Calculated properties

According to HSE06 ΔSCF on r2SCAN+rVV10 geometries, a surface Ga atom (bonded to 3 O, and to O of the adsorbate; 1.3 Å below the adsorbate-free surface's top heavy atom) beside intact adsorbed CO2 on amorphous InGaZnO4 surface at a coverage of 6.9 OH per nm² (coverage 0.86 per nm²) (remark: its lab check passed, but had no case like this; one small patch, and a learned potential made the glass; the surface is metastable, as it has a lower form; at best metastable, as a reacted form is lower; a bond of the surface opens) has a core-level Ga 2p3/2 binding-energy shift (relative to the substrate's own line) of 0.75 eV.